DFT results

* Zn2YSi2 (zinc yttrium silicide) (space group P4/mmm, #123): DFT-LDA density of states within about 0.4 eV of the Fermi level 0.323 states/eV per atom, highest zone-centre vibration of the computed cell 482.0 cm⁻¹
* TiRh (space group Cmcm): hybrid DFT (HSE06) density of states within about 0.4 eV of the Fermi level 0.574 states/eV per atom
* Hf-Sc-Pd-Au compound Hf3ScPd2Au6 (space group I4mm, #107): DFT (PBEsol) density of states within about 0.4 eV of the Fermi level 0.355 states/eV per atom, shear modulus (Hill average) 54.54 GPa, Young's modulus (Hill average) 147.9 GPa, highest zone-centre vibration of the computed cell 240.3 cm⁻¹, energy of mixing from Sc2PdAu3 and Hf2PdAu3 in the P4mm structure -0.911 meV/atom, Poisson's ratio (Hill average) 0.356
* Ca-La-Pd-Zn compound CaLa3Pd2Zn4 (space group C2, #5): DFT (r2SCAN) density of states within about 0.4 eV of the Fermi level 0.608 states/eV per atom, shear modulus (Hill average) 24.44 GPa, Young's modulus (Hill average) 64.83 GPa, highest zone-centre vibration of the computed cell 236.4 cm⁻¹, energy of mixing from Ca2PdZn2 and La2PdZn2 in the Immm structure 6.934 meV/atom, Poisson's ratio (Hill average) 0.326